DFT results

r²SCAN+rVV10 gives the etch step F2(g) → F (on 1 Ge) + F (on 1 Si) (F2 breaking its F-F bond) on clean Si0.5Ge0.5(100)-p(2×2) with buckled dimers (1.22 nm² cell) (remark: one random arrangement of the alloy) a dipole change Δμ per cell along the outward surface normal (adsorbed-product state minus starting surface) of -0.30 e Å. r²SCAN+rVV10 gives the etch step Cl2(g) → Cl (on a further Ge) + Cl (on a further Ge), with the surface's Ge-Ge and Ge-Ge parted, and Ge-H formed (the first reaction of Cl2 near the Ge-Ge back bond of (*Ge)GeCl3; once the site has reacted with 2 HCl) on Ge(111):H (1 H per top Ge) (1.25 nm² cell) a difference in outward supercell dipole between the transition state and the starting surface (TS minus surface) of -0.60 e Å and a dipole change Δμ per cell along the outward surface normal (adsorbed-product state minus starting surface) of -0.14 e Å. r²SCAN+rVV10 predicts that the reaction O-SiMeCl2* + NH3 → O-SiMeCl(NH2)* + HCl (co-reactant's ligand exchange; following O-H* + SiMeCl3 → O-SiMeCl2* + HCl; the grafted Si is bonded to one O of the surface) on α-cristobalite SiO2(101) with a single-silanol density of 4.9 nm⁻² (1.63 nm² cell) has an outward dipole of the supercell after the reaction and removal of any gaseous by-product, minus that of the pre-reaction surface of -0.01 e Å. r²SCAN+rVV10 gives the etch step *GaCl2 + HCl(g) → *GaCl2-Cl + H (on 1 As), where Cl is shared with Ga (HCl splitting its H-Cl bond; once the site has reacted with 2 HCl) on uncovered In0.5Ga0.5As (110) crystal face (1.46 nm² cell) (remark: the alloy is an ordered stand-in; the molecule first splits at other atoms; the reference surface relaxed to a lower form; the saddle covers only a later part of the step; the site starts with other ligands than the equation's) a difference in outward supercell dipole between the transition state and the starting surface (TS minus surface) of -0.01 e Å. r²SCAN+rVV10 gives the etch step (*Si)(*SiH)2SiH + H2O(g) → (*SiH)2SiH(OH) + *SiH (H2O breaking the Si-Si back bond) on Si(110):H (1 H per top Si) (1.25 nm² cell) (remark: the product has a lower form) a dipole change Δμ per cell along the outward surface normal (adsorbed-product state minus starting surface) of -0.06 e Å. r²SCAN+rVV10 predicts that the etch step (*N)2Si(OH)2 + H2O(g) → (*N)Si(OH)3 + *NH (H2O breaking the Si-N back bond; once the site has reacted with 1 H2O) on NH2/NH-terminated β-Si3N4(10-10) (4.5 NH2/nm², 4.5 NH/nm²) (1.32 nm² cell) has a dipole change Δμ per cell along the outward surface normal (adsorbed-product state minus starting surface) of -0.15 e Å.